Sr2AlNbO6 (strontium aluminum niobate) (P4/mmm), +1.5% uniaxial deformation along [100], cell otherwise fixed
functional: r2SCAN
remark: doubtful
mean electron mass: 0.44 m_e

PbHfSr2O6 (C2/m)
functional: PBE
mean electron mass: 0.39 m_e

alpha-PbO2-type stannic oxide, P = 6 GPa
functional: PBE
mean electron mass: 0.18 m_e
measured: SnO2 (rutile, P42/mnm) at ambient pressure: electron mass = 0.24 m_e

Ga4PAs3 (Cm)
functional: PBE
mean electron mass: 0.03 m_e
measured: GaP0.25As0.75 (alloy, F-43m): electron mass = 0.15 m_e (5.7e+18 carriers per cm³, 300 K, n-type, reflectivity and Faraday rotation)

15R-carborundum, (0001) in-plane biaxial strain of -0.5%
functional: mBJ
mean electron mass: 0.39 m_e
measured: unstrained SiC (15R, R3m): electron mass = 1 m_e

ZrSi7C8 (P3m1)
functional: PBEsol
mean electron mass: 1.03 m_e

MgCd3S4 (R3m), +2.4% uniaxial strain along [0001], other dimensions held
functional: PBE
mean electron mass: 0.16 m_e

ScBN2 (Cm)
functional: PBE
mean electron mass: 0.85 m_e

ordered In0.25Ga0.25Al0.5P (R3m), uniaxially strained by -0.75% along [0001]
functional: PBEsol
remark: doubtful
mean electron mass: 0.38 m_e

AlAuAsCl (R3m)
functional: PBE
mean electron mass: 0.22 m_e

Ba2AlTaO6 (P4/mmm), +1% biaxial strain in the (001) plane
functional: RPBE
remark: doubtful
mean electron mass: 0.44 m_e

TiSiO4 (titanium orthosilicate) (P2), biaxially strained by +3% in the (100) plane, cell otherwise fixed
functional: PBEsol
remark: doubtful
mean electron mass: 5.66 m_e